DFT results

compound, symmetry, functional, result
triclinic Ag₄InF₇, P1̄, r2SCAN shifted to the HSE06 gap, static refractive index n(0) 1.81; ε_inf 3.27; n at 589 nm 1.90; birefringence Δn at long wavelengths 0.060; 589 nm birefringence 0.149; direct-transition absorption onset at α = 1 × 10⁴ cm⁻¹ 2.25 eV
monoclinic SnHSe₂, Pm, r2SCAN+rVV10 shifted to the HSE06 gap, static refractive index n(0) 2.93; ε_inf 8.59; n at 589 nm 2.78; birefringence Δn at long wavelengths 0.373; 589 nm birefringence 0.355; direct-transition absorption onset at α = 1 × 10⁴ cm⁻¹ 0.94 eV
monoclinic Rb₂PbPuSe₄, P2/m, r2SCAN+rVV10 shifted to the HSE06 gap, static refractive index n(0) 2.69; ε_inf 7.22; n at 589 nm 2.52; birefringence Δn at long wavelengths 0.505; 589 nm birefringence 0.163; direct-transition absorption onset at α = 1 × 10⁴ cm⁻¹ 1.08 eV
triclinic C₁₅H₁₅BrN₂O₃, P1̄, r2SCAN+rVV10 shifted to the HSE06 gap, static refractive index n(0) 1.78; ε_inf 3.16; n at 589 nm 1.83; birefringence Δn at long wavelengths 0.355; 589 nm birefringence 0.427; V_d 19
orthorhombic Mg₂VO₂(BO₃), Pbam, r2SCAN+U shifted to the HSE06 gap, static refractive index n(0) 1.81; ε_inf 3.29; n at 589 nm 1.86; birefringence Δn at long wavelengths 0.146; 589 nm birefringence 0.212; V_d 16
orthorhombic LiCoPdO₄, Imma, r2SCAN+U shifted to the HSE06 gap, static refractive index n(0) 2.52; ε_inf 6.33; n at 589 nm 2.71; birefringence Δn at long wavelengths 0.121; 589 nm birefringence 0.150; V_d 9.0
monoclinic C₁₅H₂₃NO, C2, r2SCAN+rVV10 shifted to the HSE06 gap, static refractive index n(0) 1.64; ε_inf 2.70; n at 589 nm 1.67; birefringence Δn at long wavelengths 0.113; 589 nm birefringence 0.126; V_d 38
monoclinic RbK₂NpF₆, P2₁/c, r2SCAN shifted to the HSE06 gap, static refractive index n(0) 1.45; ε_inf 2.09; n at 589 nm 1.46; birefringence Δn at long wavelengths 0.026; 589 nm birefringence 0.032; direct-transition absorption onset at α = 1 × 10⁴ cm⁻¹ 4.57 eV
triclinic AcCuIrO₅, P1̄, r2SCAN shifted to the HSE06 gap, static refractive index n(0) 2.93; ε_inf 8.57; n at 589 nm 3.05; birefringence Δn at long wavelengths 0.626; 589 nm birefringence 1.240; direct-transition absorption onset at α = 1 × 10⁴ cm⁻¹ 1.50 eV
monoclinic Mg₅ZnCl₁₂, C2/m, r2SCAN+rVV10 shifted to the HSE06 gap, static refractive index n(0) 1.73; ε_inf 2.99; n at 589 nm 1.75; birefringence Δn at long wavelengths 0.027; 589 nm birefringence 0.029; V_d 52
triclinic Cs₂H₂SiP₄O₁₄, P1̄, r2SCAN shifted to the HSE06 gap, static refractive index n(0) 1.55; ε_inf 2.39; n at 589 nm 1.56; birefringence Δn at long wavelengths 0.024; 589 nm birefringence 0.025; V_d 85
triclinic C₁₄H₂₆CuO₂₀S₂, P1̄, r2SCAN+rVV10 shifted to the HSE06 gap, static refractive index n(0) 1.64; ε_inf 2.68; n at 589 nm 1.66; birefringence Δn at long wavelengths 0.236; 589 nm birefringence 0.260; V_d 36